DFT results

## BaO6PtRu (P312), (11-20) face, 5.3-Å-thick slab
DFT-PBEsol results
CBM depth below vacuum: 5.63 eV

## AsS2Tl (P-1), two-dimensional (2D) nanosheet, N = 2 layers
HSE12 results
CBM depth below vacuum: 3.25 eV

## BiGaO3 (P21/c), (001) face, 3.8-Å-thick slab
DFT-r2SCAN results
CBM depth below vacuum: 2.37 eV

## Cl2Cs2F4Se (I4/m), (101) face, 11.6-Å-thick slab
HISS+SOC results
CBM depth below vacuum: 2.72 eV

## Mg3MnO4 (I4/mmm), (100) face, 8.5-Å-thick slab
DFT-PBEsol results
remark: not the ground state
CBM depth below vacuum: 1.86 eV

## Cd2MgS3 (Immm), (010) face, 10.7-Å-thick slab
DFT-PBEsol results
CBM depth below vacuum: 4.37 eV

## Hg2ZnSTe2 (P3m1), (11-20) surface, 6.5 Å film
TASK results
CBM depth below vacuum: 3.79 eV

## I3La (Cmcm), two-dimensional (2D) nanosheet, N = 3 layers
TASK results
CBM depth below vacuum: 3.33 eV